Computed values

Q: What does rev-vdW-DF2 give for S [Pnnm] (+3% equibiaxial strain in (001), other strain components zero) (remark: doubtful)?
A: The hole mass (harmonic mean over directions) is 2.004 m_e.

Q: What does LDA give for Al<sub>4</sub>GaNP<sub>4</sub> [Imm2] (-2% [001] uniaxial strain)?
A: The hole mass (harmonic mean over directions) is 0.448 m_e.